Computed values

HSE06 on r²SCAN+rVV10 geometries predicts that an isolated slab with 2 metal-atom layers built from bulk antipolar Pbca HfO2 in the (010) orientation (10.0 x 5.2 x 5.0 Å reference cell for hkl, uncovered surfaces) (remark: not checked against measurements) has a bulk energy difference ΔE, parent phase minus monoclinic (P21/c) phase of 57.8 meV per cation.
r²SCAN+rVV10 predicts that a free-standing ZrO2 slab (parent phase: tetragonal P42/nmc, orientation: (110), cation layers: 6) (3.6 × 3.6 × 5.2 Å cell setting, each surface with 1 × (2 N in place of 3 O) per 26 Å² cell) (remark: not checked against measurements) has a bulk energy difference ΔE, parent phase minus monoclinic (P21/c) phase of 60.9 meV per cation.